First-principles data

When the magnesium hafnium nitride MgHf₃N₄ (space group #221) is calculated with SCAN, the volume is 11 Å³ per atom.

We ran EAM (force field) on the Pt-Au compound Pt₃Au₂ (space group #164) and found that its volume is 16 Å³ per atom.

We ran MACE-MPA-0 (machine-learned potential) on Hg1 Se4 Si1 Tl2 (space group #121) (external pressure of 0.5 GPa) and found that its volume is 29 Å³ per atom.

We ran DFT (LDA) on the lanthanum thallium oxide LaTlO₃ (space group #194) and found that its volume is 16 Å³ per atom.

We ran MS0 on the Ba-Mg-Cu compound BaMg₂Cu₂ (space group #69) and found that its volume is 23 Å³ per atom.

We ran DFT-PBEsol on the palladium platinum telluride PdPtTe₂ (space group #12) and found that its volume is 21 Å³ per atom.

When the Zr-Pb compound Zr₃Pb (space group #194) is calculated with r2SCAN+rVV10, the volume is 23 Å³ per atom.

We ran PET-OMat-S (machine-learned potential) on ordered PbSe₀.₂Te₀.₈ (space group #12) and found that its volume is 34 Å³ per atom.